Simulation summary

[AM05] NbVO4 (space group No. 119): net magnetic moment μ = 0.30 μB/atom
[LDA] L10 MnNi, (110) surface plane, 10.2 Å thick film: net magnetic moment μ = 2.22 μB/atom
[GGA-PBEsol] chromium trifluoride (space group No. 167), (10-10) surface plane, 4.3 Å thick film: net magnetic moment μ = 0.75 μB/atom
[GGA-PBEsol] Co2FeO4 (space group No. 227): net magnetic moment μ = 0.57 μB/atom; vs experiment: saturation moment per atom = 0.14 μB (spinel, 0 K)
[r²SCAN] GaV4S8 (space group No. 216): net magnetic moment μ = 0.38 μB/atom; vs experiment: saturation moment per atom = 0.062 μB
[GGA-PBEsol] Pt2Ni3 (space group C2/m), (001) surface, 4.1 Å film: net magnetic moment μ = 0.66 μB/atom
[LDA] MgZnNi4O8 (space group I-4) (remark: doubtful): net magnetic moment μ = 0.27 μB/atom
[AM05] FeCo, (001) film, film thickness ~8 Å, {110}-oriented with respect to the parent cubic axes, Ru in place of the outermost Fe: net magnetic moment μ = 0.91 μB/atom